Calculated properties

Task: estimate the PBEsol result for trigonal ordered Rb₀.₅Na₀.₅ZnP in P3̄m1.
Answer: lowest optical phonon frequency at Γ (imaginary shown as negative) 61.50 cm-1

Q: What does HSE06 give for tetragonal Ag₂Pd₃Zn in P4/mmm?
A: The lowest optical phonon frequency at Γ (imaginary shown as negative) is 78.34 cm-1.

Task: estimate the PBEsol result for hexagonal Sc₃Pd₂Mg₃Si in P6̄2m.
Answer: lowest optical phonon frequency at Γ (imaginary shown as negative) 87.43 cm-1, ab-plane electron-phonon resistivity at 300 K 69.55 micro-ohm cm, c-axis resistivity due to electron-phonon scattering at 300 K 25.50 micro-ohm cm, electron-phonon coupling strength λ 0.493 and average distance an electron travels between collisions at 300 K 3.896 nm

Q: What does PBEsol give for monoclinic ordered PbMnS₁.₅Te₀.₅ in Pm (remark: not the ground state)?
A: The lowest optical phonon frequency at Γ (imaginary shown as negative) is 26.39 cm-1.